AuBa6Br3Pt2 (C2/m); r2SCAN+rVV10; Fermi-level DOS including spin-orbit effects: 0.73 per eV per atom